Computed values

Q: What does DFT-PBEsol give for sigma-5 (210)[001] symmetric tilt grain boundary in fcc Cu with Au impurity (one solute atom per 0.86 nm²) (remark: the same calculation in r2SCAN missed its lab check)?
A: The segregation energy from a substitutional site in bulk Cu (negative if bound) (most stable site) is -0.58 eV.